BaRuIrB$_{2}$ in No. 119
functional: DFT-r2SCAN
electrons per atom (filled shells, Ba 5p): 6.0
band centre from the Fermi level (filled shells, Ba 5p): -13.77 eV
electrons per atom (filled shells, Ru 4d): 7.4
band centre from the Fermi level (filled shells, Ru 4d): -2.80 eV
electrons per atom (filled shells, Ir 5d): 7.9
band centre from the Fermi level (filled shells, Ir 5d): -3.63 eV

MnSeO$_{4}$ in No. 63
functional: GW (G₀W₀@r2SCAN)
calculated band gap: 4.10 eV

Gd$_{2}$HgC$_{2}$ in No. 15
functional: DFT-r2SCAN
states at Fermi level with spin-orbit coupling: 0.20 per eV per atom

SbSe$_{2}$ in No. 166
functional: r2SCAN+rVV10
absorption of a small sphere in water (400 to 700 nm): 5.2 μm²/μm³
absorption of a small sphere in water (700 to 1350 nm): 5.8 μm²/μm³